| compound | space group | system | functional | density of states within about 0.2 eV of the Fermi energy [states/eV per atom] | average Fermi velocity [10⁵ m/s] |
|---|---|---|---|---|---|
| CuAl3 | R-3m | +1.5% biaxial strain in the (11-20) plane | DFT-r2SCAN | 0.342 | 10.58 |